## Sr2CuFeO3S [P4/nmm], (100) surface, 3.8 Å film
HSE06 results
remark: doubtful: a reported test of magnetic order or of stability may not show what is said of it
magnetic moment: 0.6 μB/atom

## westerveldite (FeAs), (001)-oriented surface, d_slab = 5.9 Å
r2SCAN results
remark: not the ground state
magnetic moment: 1.2 μB/atom

## Mn₂Pt₁₀AsP [I4/mmm]
LDA results
magnetic moment: 0.6 μB/atom

## FeSeO [P2₁/c], (010)-oriented surface, d_slab = 10.3 Å
PBEsol results
magnetic moment: 0.7 μB/atom

## Mn₆Fe₄CoGe [Amm2]
r2SCAN results
magnetic moment: 1.8 μB/atom

## Ta₂MoMn [P4/mmm], (110)-oriented surface, d_slab = 6.6 Å
PBEsol results
magnetic moment: 0.2 μB/atom

## Zr₂VS₄Te₂ [Cm]
r2SCAN results
magnetic moment: 0.1 μB/atom

## BaFeN₃ [C2/m], (010)-oriented surface, d_slab = 8.9 Å
HSE06 results
magnetic moment: 0.3 μB/atom

## YRuCo₂Ga₄ [R-3m], (10-10)-oriented surface, d_slab = 4.7 Å
LDA results
magnetic moment: 0.1 μB/atom

## Co3Si [Cmcm], (010) surface, 11.0 Å film
PBEsol results
magnetic moment: 0.8 μB/atom

## Mn2Ga2Sn [P-3m1], (10-10) surface, 11.3 Å film
r2SCAN results
magnetic moment: 1.4 μB/atom

## CsKNaUCl6 [F-43m]
PBEsol results
magnetic moment: 0.3 μB/atom

## TiBr₂I [Ama2]
MS2 results
magnetic moment: 0.0 μB/atom

## Ni2Cu [I41/amd], (001) surface, 15.7 Å film
HISS results
magnetic moment: 0.6 μB/atom

## IrCo₇Ni₂ [C2/m], (110)-oriented surface, d_slab = 9.8 Å
r2SCAN results
magnetic moment: 1.6 μB/atom

## Co₃Ag₂Cu₂ [I4mm], (100)-oriented surface, d_slab = 6.6 Å
HISS results
magnetic moment: 0.8 μB/atom

## TiV₂Mn [Immm], (100)-oriented surface, d_slab = 8.8 Å
r2SCAN results
remark: doubtful
magnetic moment: 0.6 μB/atom

## RhCoRu₂Ni₂ [Cm]
r2SCAN+rVV10 results
magnetic moment: 0.8 μB/atom

## FeRh₄ [I4/mmm], (101)-oriented surface, d_slab = 7.9 Å
BEEF-vdW results
remark: not the ground state
magnetic moment: 0.6 μB/atom

## RuCoNi [Pmm2], (010)-oriented surface, d_slab = 5.3 Å
PBEsol results
magnetic moment: 0.5 μB/atom

## Cs₂MoOF₅ [I4mm]
r2SCAN results
magnetic moment: 0.1 μB/atom

## Sr₂GdO₄ [Pbam], (100)-oriented surface, d_slab = 9.2 Å
r2SCAN results
magnetic moment: 0.9 μB/atom

## BaSr₂FeO₅, film with its surfaces parallel to the (010) planes, approximately 12 Å thick, indexed in the ordered unit cell, with Se on the outermost O sites
r2SCAN results
magnetic moment: 0.5 μB/atom

## tetragonal GdNbO₄
N12 results
magnetic moment: 1.2 μB/atom